DFT results

## Sn2S3Te in Ima2, Cl substituting for S (site 1 of 2), 1 in 12
PBE+D3 results
calculated E_gap (HOMO-LUMO): 0.000 eV

## trigonal Sn₃GeSi₂ in #156, neutral Ge on the Sn site (next to 3 Si and 1 Sn), 24-atom simulation cell
PBE+D3 results
calculated E_gap (HOMO-LUMO): 0.000 eV

## trigonal HfTiS₄ in #164
DFT (LDA) results
calculated E_gap (HOMO-LUMO): 0.022 eV

## trigonal Ga₂AsSb in #156, S atom occupying an As lattice site (site 3 of 3), site fraction 1/9
DFT-PBEsol results
calculated E_gap (HOMO-LUMO): 0.000 eV

## trigonal ZrSSe in #156, As atom occupying a Se lattice site, site fraction 1/9
DFT-PBEsol results
calculated E_gap (HOMO-LUMO): 0.000 eV

## orthorhombic PbSnS₂ in #38, neutral Sn on the S site (5-fold site), 24-atom simulation cell
rVV10 results
calculated E_gap (HOMO-LUMO): 0.000 eV

## monoclinic InAlPSb in #6, Ge atom occupying a Sb lattice site (next to 3 Al and 1 In), doped with 12.5% germanium
DFT (LDA) results
calculated E_gap (HOMO-LUMO): 0.000 eV

## In2Ga2Se3Te in P3m1
PBE+D3(BJ) results
calculated E_gap (HOMO-LUMO): 0.000 eV

## trigonal gallium antimonide in #156
DFT-PBEsol results
calculated E_gap (HOMO-LUMO): 0.035 eV

## monoclinic Ga₂AlAsSb₂ in #8, neutral missing As atom (site 2 of 2), 36-atom simulation cell
PBE+D3(BJ) results
calculated E_gap (HOMO-LUMO): 0.000 eV

## trigonal SnGe₁₅ in #156
LAK results
calculated E_gap (HOMO-LUMO): 0.000 eV

## SnSi2Ge3 in I-4m2, P substituting for Ge (next to 2 Si and 2 Sn), under +1% of biaxial strain in the (001) plane, 1 in 15
DFT-PBE results
calculated E_gap (HOMO-LUMO): 0.000 eV

## monoclinic In₃Al₂NAs₄ in #8, Ga atom occupying an Al lattice site (site 2 of 2), site fraction 1/6
HSE06+D3(BJ) results
calculated E_gap (HOMO-LUMO): 0.131 eV

## w-indium nitride, O atom occupying a N lattice site, site fraction 1/18
DFT-PBEsol results
calculated E_gap (HOMO-LUMO): 0.000 eV

## monoclinic InAlPBi in #6, Ge atom occupying a Bi lattice site (next to 1 Al and 3 In), site fraction 1/8
DFT-PBE results
calculated E_gap (HOMO-LUMO): 0.000 eV

## layered lithium niobite, F atom occupying an O lattice site, site fraction 1/16
r2SCANh results
calculated E_gap (HOMO-LUMO): 0.000 eV

## monoclinic Si₄Ge₃Sn in #6, +0.75% biaxial strain in the (100) plane, indexed on the ordered cell
DFT-PBEsol results
calculated E_gap (HOMO-LUMO): 0.000 eV

## B20 cobalt monosilicide, Fe atom occupying a Co lattice site, site fraction 1/16
DFT-PBE results
calculated E_gap (HOMO-LUMO): 0.000 eV

## monoclinic HfSn₃S₈ in #8, neutral missing S atom (site 1 of 8), 24-atom simulation cell
optB86b-vdW results
calculated E_gap (HOMO-LUMO): 0.000 eV

## anti-ReO3 copper nitride, O atom occupying a N lattice site, site fraction 1/8
RPBE results
calculated E_gap (HOMO-LUMO): 0.000 eV

## monoclinic In₃Al₂GaN₆ in #8, neutral missing Al atom, 36-atom simulation cell
DFT-HSE06 results
calculated E_gap (HOMO-LUMO): 0.311 eV
net μ_spin per cell: 3 μ_B
highest spin magnetic moment among all atomic sites: 0.553 μ_B

## monoclinic LiSbS₂ in #15, Sn atom occupying a Sb lattice site, 25% Sn-doped, +0.5% (100) epitaxial strain ({112} in tetragonal indexing)
rev-vdW-DF2 results
calculated E_gap (HOMO-LUMO): 0.000 eV

## trigonal Mo₂STe₃ in #156, Sb atom occupying a Te lattice site (site 3 of 3), doped with 8.33% antimony
rev-vdW-DF2 results
remark: doubtful: the moment doesn't fit the electron count, so bands are partly filled on this k-mesh
calculated E_gap (HOMO-LUMO): 0.000 eV

## tetragonal tantalum arsenide in #109, Sn atom occupying an As lattice site, site fraction 1/18
revTPSS results
calculated E_gap (HOMO-LUMO): 0.000 eV

## trigonal Sn₂S₃Se in #156, I atom occupying a S lattice site (site 2 of 6), doped with 16.7% iodine
LDA (VWN) results
calculated E_gap (HOMO-LUMO): 0.000 eV

## SiGe in P3m1, neutral Si vacancy (next to 3 Ge and 1 Si), 24-atom cell
DFT-PBE results
calculated E_gap (HOMO-LUMO): 0.000 eV

## tetragonal Pb₅SeTe₄ in #139, Sb atom occupying a Pb lattice site (next to 1 Se and 5 Te), doped with 10% antimony
DFT-r2SCAN results
calculated E_gap (HOMO-LUMO): 0.000 eV

## Na2MgPb in P63/mmc, neutral Na vacancy, 32-atom cell
DFT-PBE results
calculated E_gap (HOMO-LUMO): 0.000 eV

## GeSb₂Se₄, neutral Se on the Ge site in a sheet, 28-atom simulation cell
rev-vdW-DF2 results
calculated E_gap (HOMO-LUMO): 0.083 eV

## C in R-3m, neutral C vacancy (site 1 of 2), 36-atom cell
DFT (LDA) results
remark: doubtful: the moment doesn't fit the electron count, so bands are partly filled on this k-mesh
calculated E_gap (HOMO-LUMO): 0.000 eV

## cubic CsHgCl₃ in #221
AM05 results
calculated E_gap (HOMO-LUMO): 0.000 eV

## tetragonal SnSi₃ in #115, In atom occupying a Sn lattice site, site fraction 1/8
DFT-PBE results
calculated E_gap (HOMO-LUMO): 0.000 eV